First-principles data

crystal & symmetry & system & theory & remark & result \\
\hline
NbN & P$\bar{6}$m2, No. 187 & substitutional Ag impurity at the Nb site & DFT (r2SCAN) & - & net Bader charge of silver 0.30 e; magnetic moment on the Ag atom 0 μ_B; relaxation volume 2.0 Å³; d$_{min}$(Ag-N) 2.39 Å; d$_{min}$(Ag-Nb) 2.81 Å \\
AlN(10-10), with one NH2 on each top Al and one H on each top N & - & reaction N-H* + N-Al(NH2)2* → (N)2Al(NH2)* + NH3 (condensation; following N-H* + AlMe3 → N-AlMe2* + CH4 and then N-AlMe2* + NH3 → N-AlMe(NH2)* + CH4 and then N-AlMe(NH2)* + NH3 → N-Al(NH2)2* + CH4; the grafted Al is bonded to one N and one NH2 of the surface), 0.93 nm² cell & HSE06-D3(BJ)//r2SCAN+rVV10 & not checked against measurements; may be largely strain; the path ends above the lowest product, and the step's own rise may be far lower & effective activation barrier E$_{eff}$ (maximum height of any state above any preceding state, desorption included) 2.68 eV \\
a-In-Zn-O (cation ratio In:Zn = 1:5) & - & O atom (neighbours Zn at 1.94 Å (which has 3 O), Zn at 2.00 Å (4 O), Zn at 2.00 Å (4 O), Zn at 2.09 Å (4 O); 2.35 Å from the defect) at an O vacancy (charge +2; the missing O was bonded to 4 Zn; nearest metals Zn at 2.0 Å, Zn at 2.4 Å, Zn at 2.4 Å, Zn at 2.5 Å and Zn at 3.2 Å), 1 eV broadening, energy scale calibrated to ZnO's measured peak & r2SCAN with half a core hole & such values missed their lab check; a learned potential made the glass; includes a lasting rearrangement of the glass & O K-edge onset energy (σ = 0.25 Mb) 531.55 eV; centre of gravity of the oxygen K-edge X-ray absorption spectrum over 528–548 eV 538.68 eV; oxygen K-edge absorption peak energy (1st of 3 peaks) 534.9 eV; hν at the 2nd of 3 O K-edge absorption maxima 537.7 eV; hν at O K-edge XAS peak 3 of 3 544.9 eV \\
interstitial C near the polar-face SiO$_{2}$/4H-SiC interfaces, model 3 & - & 4.8 Å into the amorphous SiO2 from interface 1, the Si face, (0001), of 4H-SiC against SiO2, bonded to 1 O + 1 Si at charge +2, bonded to 1 O + 2 Si at charge -2, Fermi level at the VBM of 4H-SiC, against graphite & hybrid DFT (HSE06) & one site in one model; a lower electronic state wasn't relaxed; includes a wider rearrangement of the stack; not converged with the cell's size; its depth differs with its charge; not checked against measurements & ΔH$_{f}$ (q = -2) 11.58 eV \\
exchange reaction Si(CH$_{3}$)$_{3}$(N(CH$_{3}$)$_{2}$) (g) + GeH$_{4}$ (g) → SiH(CH$_{3}$)$_{2}$(N(CH$_{3}$)$_{2}$) (g) + GeH$_{3}$CH$_{3}$ (g) & - & - & transition-state theory with Eckart tunneling on ωB97M-V//ωB97X-D3(BJ) & not checked against measurements & log10 of the fraction of collisions leading to reaction at 100 °C (high-pressure limit) -49.8; log10 of the fraction of collisions leading to reaction at 200 °C (high-pressure limit) -40.3; log10 of the fraction of collisions leading to reaction at 300 °C (high-pressure limit) -34.2; log10 of the fraction of collisions leading to reaction at 400 °C (high-pressure limit) -29.8 \\
polar orthorhombic (Pca21) ZrO2 with Ba on 6.25% of the cation sites and Ta on 12.5% of the cation sites & - & stress-free, one quasi-random Zr26Ta4Ba2O64 cell & r2SCAN+rVV10 & - & effective coordination number around O 3.2; average bond length of O 2.130 Å \\
EtOH adsorbed on bare 4H-SiC(11-20) & - & coverage 0.93 per nm², intact & r2SCAN+rVV10 & at best metastable, as a reacted form is lower in r2SCAN+rVV10 & deformation energy of the surface 0.29 eV; adsorbate contribution to the deformation energy 0.18 eV; interaction energy between the deformed adsorbate and the deformed surface -2.32 eV; nonlocal dispersion component of E$_{ads}$ -0.27 eV \\
m-HfO$_{2}$ & - & substitutional La impurity at the Hf site adjacent to Cu in an interstitial position, charge +1, spin 1/2, about C1 symmetry, nucleus: Cu with 4 O at 1.91 to 1.92 Å and 2 Hf at 2.56 Å, part of the defect and with the most spin & PBEsol on HSE06 geometries & not checked against measurements & ⁶³Cu quadrupole coupling constant C$_{Q}$ -11.4 MHz \\
a free-standing (0001) film of 4 cation layers cut from hexagonal (P-3m1) La2O3 & - & indexed on a 3.9 × 3.9 × 6.1 Å cell, 2×2 cell, with 1 NH3 taken up on each face per 53 Å² cell & HSE06 on r2SCAN+rVV10 geometries & not checked against measurements; sensitive to the arrangement of H; the k-mesh can miss a band edge & electron affinity E$_{vac}$ − E$_{C}$ (bulk E$_{C}$, avg. of both faces) -0.21 eV \\
glassy ZrSiO$_{4}$ & - & one triplet O2 molecule, at one cell's lowest site, centred 2.66 Å from the nearest atom of the undisturbed glass, closest contact O to O 2.78 Å, at rest & r2SCAN+rVV10 & a learned potential made the glass; bonds of the glass change; the search can miss sites where the gas takes an electron or reacts & highest harmonic frequency of the guest (host atoms fixed) 1620 cm⁻¹; guest harm. vib. freq. (2nd highest, glass fixed) 150 cm⁻¹; 3rd highest harmonic normal-mode frequency of the gas species with the glass network fixed 130 cm⁻¹; harmonic vibrational frequency of the guest's 4th highest mode with the glass atoms frozen 110 cm⁻¹; harmonic vibrational frequency of the guest's 5th highest mode with the glass atoms frozen 90 cm⁻¹; harmonic vibrational frequency of the guest's 6th highest mode with the glass atoms frozen 70 cm⁻¹ \\
m-ZrO$_{2}$ & - & substitutional Au impurity at the Zr site, charge -3, atom: Zr with 7 O at 1.97 to 2.39 Å and 1 Au at 2.84 Å, 2.8 Å from the defect & PBEsol ΔSCF on r2SCAN geometries & such values missed their lab check, which had only other elements & Zr 3d XPS chemical shift relative to the defect-free host -0.66 eV \\
molecular O$_{2}$ at an interstitial site in a-In-Ga-O (In:Ga atomic ratio 1:5) & - & mean over sites beside voids & hybrid DFT (HSE06) & a learned potential made the glass; not checked against measurements, and a related check on crystals missed & (2−/0) charge transition level below the CBM 0.88 eV; (−/0) charge transition level below the CBM 1.07 eV; (2−/−) charge transition level below the CBM 0.70 eV \\
amorphous In-Ga-Zn oxide (In:Ga:Zn = 2:3:1) & - & O atom (bonded to 2 In and 2 Zn; 3.32 Å from the defect) at an O vacancy holding one H (charge +1; as H on metal; the missing O was bonded to 1 In, 1 Ga and 2 Zn; nearest metals Zn at 1.9 Å, Zn at 2.0 Å, Ga at 2.1 Å, In at 2.4 Å and In at 3.3 Å) & HSE06 on r2SCAN geometries & such values missed their lab check; a learned potential made the glass & oxygen-17 quadrupolar coupling C_Q -1.85 MHz \\
monolayer of WS2 & - & one impact of a neutral 25 eV Ar atom, incident along the normal, on a line that passes 1.08 Å from S at the top and 1.12 Å from W 1.6 Å below the top, slab at 0 K, depths below the host's highest atom, negative above it & r2SCAN molecular dynamics & one trajectory, not a mean & substrate kinetic energy E$_{k}$ at 1.2 fs 0.00 eV; substrate kinetic energy E$_{k}$ at 7.1 fs 0.00 eV; substrate kinetic energy E$_{k}$ at 13 fs 0.01 eV; substrate kinetic energy E$_{k}$ at 19.2 fs 0.28 eV; substrate kinetic energy E$_{k}$ at 26.5 fs 2.70 eV; substrate kinetic energy E$_{k}$ at 39.2 fs 3.88 eV \\
GaAs & - & antisite Ga on the As sublattice adjacent to a substitutional S impurity at the As site, charge 0, spin 1/2, about C1 symmetry, nucleus: Ga with 1 Ga at 2.38 Å, 2 As at 2.47 to 2.49 Å and 1 S at 2.52 Å, 2.38 Å from the atom with the most spin & PBEsol on HSE06 geometries & sensitive to the k-mesh & atomic spin population (Voronoi partitioning) 0.016 electrons \\
MgZn$_{7}$Se$_{8}$ & F$\bar{4}$3m, No. 216 & substitutional Sn impurity at the Zn site, an ordered alloy, on the 4b site with 4 Se neighbours at a mean 2.47 Å & DFT (r2SCAN) & - & unpaired electron number in the q = +2 state 0.0; unpaired electron number in the q = +1 state 1; unpaired electron number in the q = 0 state 0.0; m$_{loc}$(Sn), q = +1, PAW-sphere projection 0.17 μ_B \\
amorphous In-Ga-Zn oxide (In:Ga:Zn = 10:1:1) & - & In atom (with a share of the trapped electrons; neighbours O at 2.17, 2.21, 2.34, 2.51 and 2.58 Å; nearest metal In at 3.06 Å; 2.91 Å from the defect) at interstitial H (charge -1; as a hydroxyl; nearest metals In at 2.3 Å, Zn at 2.4 Å, In at 2.5 Å, In at 2.7 Å and In at 2.9 Å) & HSE06 on r2SCAN geometries & such values missed their lab check, which had only other elements; a learned potential made the glass; it may ionize in a larger cell; metals trap two of the electrons, and in HSE06 such forms are almost never as stable as charge +1; includes a lasting rearrangement of the glass; the sign means little, as η is near 1 & quadrupole coupling constant C_Q of ¹¹⁵In -316 MHz; EFG asymmetry parameter η 0.93 \\
initially bare W(110), then modified (added Cl: 4.7 per nm²) & - & recoil ejection of W from the surface, kick along the outward normal to the W atom, which has 10 W-W and 2 W-Cl bonds to the surface and lies 1.83 Å below the highest atom, 0.85 nm² cell at 0 K & PBEsol on r2SCAN geometries & the same calculation in r2SCAN missed its lab check on differences between elements' cohesive energies; the free atom's calculated spin isn't the real one's & neutral W removal energy at frozen geometry 10.76 eV \\
Mo(PhMe) adsorbed on Mo(110) precovered with 9.1 O per nm² & - & 1.75 nm² cell & r2SCAN+rVV10//rev-vdW-DF2 & the same calculation in rev-vdW-DF2 missed its lab check on clean surfaces & formation energy referenced to solid Mo and gas-phase CH$_{4}$ and H$_{2}$ 6.86 eV \\
α-Al$_{2}$O$_{3}$ & - & Fe in an interstitial position, charge +3, 1 unpaired electron, no free-carrier scattering, 1e20 defects/cm³, averaged over directions & r2SCAN + T-matrix and Boltzmann transport & this method missed its lab check on dopants that give free carriers; the defect's scattering is probably a little low; leaves out scattering by the defect's spin or reorientation & κ$_{lat}$ at room temperature with defect-induced IFC changes alone (defect mass set to zero) 29.8 W/m·K \\
a single Cr adatom on bare β-Mo2N(001) & - & - & transition-state theory on RPBE with rev-vdW-DF2's prefactor & the same calculation in r2SCAN+rVV10 missed its lab check on barriers & surface-diffusion hop rate per path, lowest-barrier direction, 25 °C 24000 s⁻¹; surface-diffusion hop rate per path, lowest-barrier direction, 100 °C 990000 s⁻¹; surface-diffusion hop rate per path, lowest-barrier direction, 250 °C 6.8e+07 s⁻¹; surface-diffusion hop rate per path, lowest-barrier direction, 400 °C 7e+08 s⁻¹ \\
hydroxylated wurtzite ZnO(10$\bar{1}$0) with 3.0 on-top OH, 3.0 μ-OH and 3.0 H$_{2}$O per square nanometre & - & surface O atom (bonded to H and Zn, and to Ti of the adsorbate; accepting an H bond from O; 0.1 Å above the adsorbate-free surface's top heavy atom) beside the adsorbed product of the step O-H* + TiCl4 → O-TiCl3* + HCl, coverage 0.75 per nm² & r2SCAN on r2SCAN+rVV10 geometries & the product may have lower forms & initial-state Bader charge of O (no core hole) -1.28 e; O Bader charge (core-hole state, incl. hole charge) -0.80 e \\
the aqueous cleavage of the Si-O bond of Si(OH)2F-OSiH3 (a cluster model of SiO2) by HF & - & 2 further explicit waters, etchant at 1 mol/L, associative path & ωB97M-V/SMD//B3LYP-D4 & this method missed its lab check & free energy of the pre-reaction complex with respect to the isolated reactants at 25 °C 18.5 kJ mol⁻¹; free energy of activation from the separated reactants to the first transition state at 25 °C (Si–F bond formation with 2 hydrogen transfers) 46.2 kJ mol⁻¹; Gibbs free energy of the first intermediate (adduct) relative to the separated reactants at 25 °C 30.3 kJ mol⁻¹; G(TS2) − G(separated reactants) for H transfer at 25 °C 35.8 kJ mol⁻¹; ΔG(separated reactants → adduct Int2) at 25 °C 35.2 kJ mol⁻¹; relative Gibbs energy of TS3 (Si-O scission, 25 °C, separated reactants = 0) 35.6 kJ mol⁻¹ \\
Au(111) surface carrying 3.4 adsorbed fluorine atoms per nm², with no termination before adsorption & - & reaction 1/2 F2(g) → F(surface), 0.87 nm² cell & rev-vdW-DF2//r2SCAN+rVV10 & r2SCAN+rVV10 missed its lab check & mean ΔE$_{rxn}$ from zero up to this coverage -1.69 eV; avg. reaction energy, initial coverage 1.1 nm⁻², final coverage as stated -1.67 eV \\
cubic ZnS & - & vacant S site, net spin 1 μB at charge +1 and 0 μB at charge 0 & DFT (r2SCAN) & one charge is never the lowest (negative U); one vibration describes it poorly; such values missed their lab check & energy of the effective phonon mode at charge +1, 1D configuration coordinate for the +1/0 transition 9 meV; S$_{HR}$ in charge state 0, from the geometry of charge state +1 87; energy of the effective phonon mode at charge 0, 1D configuration coordinate for the +1/0 transition 14 meV; PL band width W(0 K) for electron capture by the +1 state 0.24 eV \\
bilayer of BiTeCl (Te-Bi-Cl from the bottom) in AbC AcB stacking & - & sites lettered from the bottom, anions in capitals & optB86b-vdW & not checked against measurements & out-of-plane potential difference (top minus bottom, in vacuum) -1964.0 mV; interlayer shear phonon frequency with the layers treated as rigid 12.6 cm⁻¹; out-of-plane rigid-layer mode frequency 22.9 cm⁻¹ \\
diffusion of the pair of substitutional Sb and a vacancy on Si sites along the coincidence interface of tetragonal MoSi2(110) with Ti-terminated TiN(111) & - & matched at 4:9 surface cells, rotated by 0.1°, TiN strained by 0.9% and 0.6% & RPBE & the same calculation in r2SCAN missed its lab check; an idealized interface & migration barrier along [$\bar{1}$11] 2.37 eV; in-plane diffusion barrier normal to [$\bar{1}$11] 2.37 eV; minimum migration barrier over directions, relative to the bulk value 1.49 eV; migration barrier in the easiest direction minus the bulk's, plus the segregation energy 0.29 eV \\
Li-Al codoped zincblende ZnO with 8.33% and 8.33% of the cations replaced, respectively & - & stress-free, one quasi-random Zn40Li4Al4O48 cell & DFT-LDA & not checked against measurements & lattice parameter a 4.456 Å \\
surface reaction WO$_{2}$Cl$_{2}$_ad → WO$_{2}$Cl_ad + Cl_ad on Si-terminated WSi$_{2}$(112) (tetragonal phase) in the presence of 12.9 coadsorbed O per nm² & - & 1.24 nm² cell & r2SCAN+rVV10//rev-vdW-DF2 & the same calculation in rev-vdW-DF2 missed its lab check on clean surfaces' barriers; the surface itself rearranges; may include a further rebuilding of the surface; it binds differently on the clean surface & ΔE$_{a}$,app (covered − clean), with gas-phase reference states 2.33 eV \\
HCOOH* → HCO* + OH* on rhodium(211) with a preadsorbed acac layer of 1.7 acac per nm² & - & 1.78 nm² cell, acac: acetylacetonate & rev-vdW-DF2 & not checked against measurements & Δ$_{r}$E for separately adsorbed species -0.59 eV \\
rutile GeO$_{2}$ & - & substitutional Cr impurity at the Ge site, in its lowest form at each charge & DD-r2SCAN & not checked against measurements & relaxation volume of the defect with charge 0 0.4 Å³ \\
non-crystalline In$_{2}$O$_{3}$ & - & O atom (bonded to 4 In; 3.20 Å from the defect) at an O vacancy (charge +2; the missing O was bonded to 4 In; nearest metals In at 2.4 Å, In at 2.4 Å, In at 2.4 Å, In at 2.5 Å and In at 3.1 Å) & DFT (r2SCAN) & such values missed their lab check; a learned potential made the glass & oxygen-17 quadrupolar coupling C_Q 3.40 MHz; EFG asymmetry parameter η 0.14 \\